amorphous InGaZnO4 of low density (5.24 g/cm³), O atom (bonded to 1 In and 2 Ga at 1.88 to 2.23 Å), defect-free, quenched sample 1 | LAK on r2SCAN geometries (remark: such values missed their lab check; a learned potential made the glass) | ¹⁷O quadrupolar coupling constant C_Q: 4.21 MHz